ZnGaNO (space group Pca2_1), -1.5% uniaxial strain along [100]; PET-OMat-S (machine-learned potential); volume: 12.0 Å³ per atom
CsSr2BiO5 (space group Immm); PBEsol; volume: 17.5 Å³ per atom
ZnIn2S2TeSe (space group P1); r2SCAN; volume: 27.6 Å³ per atom
Ti8SiGeC4S2 (space group Imm2), at 8 GPa; PBEsol; volume: 12.0 Å³ per atom